DFT results

When Al6 Ga2 Mn1 [#174] is calculated with HSE06 (remark: doubtful: it includes the strain energy of another functional's geometry), the energy difference ΔE with respect to the P-62m arrangement having 0% dissimilar-atom pairs is 69.39 meV per atom.
We ran PBEsol on Ga3 Mg1 Ni4 [#166] (at 4 GPa) and found that its V/N is 11.9 A^3/atom.
When Ge1 Hf1 Si1 W1 [#11] (on the lattice of HfTiSiGe) is calculated with PBEsol+SOC, the near-Fermi-level density of states (DOS, window half-width ≈ 0.2 eV) is 0.512 states/eV per atom.
We ran OFR2 on O2 Y3 [#166] and found that its formation energy from the elements is -2.34 eV/atom.
We ran PBEsol on Al6 Cu5 Pt1 [#65] and found that its V/N is 13.1 A^3/atom.
We ran r2SCAN+rVV10 on Cr1 Cu3 [#139] (on the lattice of CrAl3) and found that its near-Fermi-level density of states (DOS, window half-width ≈ 0.4 eV) is 0.363 states/eV per atom and its maximum spin magnetic moment on a single atom is 3.761 μ_B.
We ran PBEsol on D03 Mn$_{3}$Ga and found that its unit cell dimension a is 5.707 Å, its mass density is 8.380 g/cc, its mean distance to the closest neighbouring atom is 2.471 Å, its shortest Ga–neighbor distance in the first coordination shell is 2.471 Å and its maximum first-shell Ga–neighbour separation r$_{max}$ is 2.471 Å. Experiment gives Mn3Ga (D0_3, Fm-3m) a = 5.91 Å (cubic, out-of-plane parameter, film on V (001)). Experiment gives Mn3Ga (tetragonal, I4/mmm) a density of 7184 kg/m³ (300 K, from X-ray cell).
We ran SevenNet-l3i5 (machine-learned potential) on Sc3RhNi2Ge3 [Amm2] and found that its formation energy from the elements is -0.87 eV/atom.
We ran MACE-MPA-0 (machine-learned potential) on Rb3TcO4 [I-42m] (+2% uniaxial strain along [100], other dimensions held) and found that its strain energy per atom is 1.572 meV per atom and its σ (uniaxial, tension positive) is 1.079 GPa.
We ran TM on Bi-IV [Cmce] and found that its near-Fermi-level density of states (DOS, window half-width ≈ 0.2 eV) is 0.557 states/eV per atom.
When Cd1 Cu2 Mg1 O4 [#65] is calculated with LDA, the near-Fermi-level density of states (DOS, window half-width ≈ 0.2 eV) is 0.393 states/eV per atom.
When CsNaZnS2 [C2/c] (-3% uniaxial strain along [100]) is calculated with r²SCAN, the m$_{e}$* is 0.28 m0.
We ran HISS on Pd4NiAuSn2 [Pmmm] (on the lattice of Pd4NiCuSn2) and found that its calculated band gap is 0.00 eV.
We ran SevenNet-0 (machine-learned potential) on Hf3 O2 Ti1 [#12] and found that its wavenumber of the lowest-lying optical phonon at the Brillouin zone centre (negative if imaginary) is -131.9 1/cm.
When Ba2 Ni1 O6 Pt1 [#225] is calculated with MACE-MPA-0 (machine-learned potential), the bulk elastic modulus is 114 GPa.
When BaGa [P-1] is calculated with SevenNet-0 (machine-learned potential), the V/N is 34.8 A^3/atom.
When Co3 O12 Sr1 V4 [#204] is calculated with PET-OMat-S (machine-learned potential), the V/N is 10.4 A^3/atom.
When Hg4 S3 Se1 [#115] is calculated with MACE-MPA-0 (machine-learned potential) (remark: without LO-TO splitting), the highest optical phonon frequency at Γ is 239 1/cm.
When F3 Lu1 [#221] (-1.2% uniaxial strain along [001]) is calculated with WC, the strain energy per atom is 2.140 meV per atom and the σ (uniaxial, tension positive) is -3.011 GPa.
We ran OFR2 on MnRh3Ga2 [P-3m1] (spins up-up-down-down) (remark: doubtful) and found that its relative total energy (ferromagnetic start = 0) is 31.46 meV per Mn atom.
When delta-K$_{3}$AlF$_{6}$ (-2% biaxial strain in the (001) plane) is calculated with evGW@r2SCAN, the calculated minimum direct energy gap is 12.02 eV.
When Ag2 Al2 Ni1 Rh1 Ti2 [#99] is calculated with PET-OMat-S (machine-learned potential), the ΔE vs. P-4m2 order is 62.17 meV per atom.
We ran WC on Ba1 Br6 Te1 [#12] and found that its calculated minimum direct energy gap is 0.898 eV.
When BaEuCu2Se2F2 [P4mm] (+2% biaxial strain in the (001) plane, other dimensions held) is calculated with HSE06, the magnetization M is 0.88 Bohr magnetons per atom.
We ran PBEsol on Ag1 Cl6 Co1 K2 [#164] and found that its V/N is 25.6 A^3/atom.
We ran r²SCAN on SnZn4Se5 [I4/mmm] (at 5 GPa) and found that its near-Fermi-level density of states (DOS, window half-width ≈ 0.2 eV) is 0.180 states/eV per atom.
We ran r²SCAN on CrMoAs2 [Pmc21] (at 4 GPa) and found that its V/N is 14.8 A^3/atom.
We ran PBEsol on Au3 B2 Y1 [#191] and found that its bulk elastic modulus is 166 GPa.
When Br1 Cl1 Cu4 P2 [#82] is calculated with PBEsol+D3(BJ), the calculated band gap is 0.00 eV.
We ran r²SCAN on O2 Te1 Y2 [#139] (+1% biaxial strain in the (110) plane) and found that its unit cell dimension a is 3.934 Å, its c is 12.59 Å, its mass density is 5.753 g/cc, its mean distance to the closest neighbouring atom is 2.486 Å, its shortest Y–neighbor distance in the first coordination shell is 2.246 Å and its maximum first-shell Y–neighbour separation r$_{max}$ is 2.246 Å.
When Pu1 Te1 [#221] is calculated with SevenNet-0 (machine-learned potential), the G$_{H}$ is 11.75 GPa, the Young's modulus (Voigt–Reuss–Hill average) is 33.18 GPa, the single-crystal elastic constant C11 is 102.0 GPa, the single-crystal elastic constant C12 is 43.72 GPa, the single-crystal elastic constant C44 is 5.71 GPa and the ν$_{H}$ is 0.412.
When Hf5TaAg2 [P-4m2] (+2.4% uniaxial strain along [001]) is calculated with HSE06, the V/N is 20.5 A^3/atom.